First-principles data

compound, theory, remark, net moment [μB/atom]
rhombohedral HoOF, r2SCAN+rVV10, 4f moments left out, 0.00